DFT results

Ag2 Mg1 Se2 Sn1 Te2 (#42) by HSE12s (remark: doubtful: it includes the strain energy of another functional's geometry) -> energy relative to the composition-weighted average of MgAg2SnTe4 and MgAg2SnSe4 in their I-42m forms 14.25 meV/atom